Calculated properties

| compound | case | theory | remark | formation energy from bulk wurtzite (P63mc) and free H2O molecules at 0 K [meV per cation] |
|---|---|---|---|---|
| free-standing wz-AlN(11-20) (bulk space group P6_3mc, thickness of 10 cation layers) | with 3 H2O taken up on each face per 27 Å² cell | r2SCAN+rVV10 | not checked against measurements | -404.0 |